Computed values

crystal; space group; theory; formation energy from the elements [eV atom⁻¹]
cubic Ba2LaBiO6 (barium lanthanum bismuth oxide); Fm-3m; r²SCAN; -2.57